First-principles data

We ran DFT (r2SCAN) on Ti4Nb4Sn3 in I4/mmm and found that its elastic stiffness constant C11 is 190 GPa, its elastic stiffness constant C12 is 127 GPa, its elastic stiffness constant C13 is 99.0 GPa, its elastic stiffness constant C33 is 233 GPa, its elastic stiffness constant C44 is 65.6 GPa and its elastic stiffness constant C66 is 73.5 GPa.